Calculated properties

At the vdW-DF3-opt1 level, the (100) surface of Mg3ZnGa4 (Immm) (7.5 Å film) shows an E_vac − E_F of 3.60 eV.

At the r2SCAN level, the Pt4PdCu4(100) surface (I4/mmm, No. 139) (t_film = 8.0 Å) shows an E_vac − E_F of 4.92 eV.

According to r²SCAN+rVV10, the (110) surface of CoAg3Cu2 (C2/m) (10.3 Å film) has an E_vac − E_F of 4.27 eV.

According to r2SCAN, the Zr2VN3(010) surface (Immm, No. 71) (t_film = 8.9 Å) (remark: doubtful) has an E_vac − E_F of 2.38 eV.

According to PBEsol, the ScNiP(010) surface (Pnma, No. 62) (t_film = 5.6 Å) has an E_vac − E_F of 4.01 eV.

At the r2SCAN level, a two-dimensional structure of Zr6S3Se8Cl (dopants far apart) (remark: doubtful) shows an E_vac − E_F of 4.98 eV.

At the r2SCAN level, the (001) surface of TaNi6Cu5 (P2/m) (6.1 Å film) shows an E_vac − E_F of 4.77 eV.

At the r2SCAN level, the (110) surface of MnNi2Zn (Fm-3m) (8.0 Å film) shows an E_vac − E_F of 4.60 eV.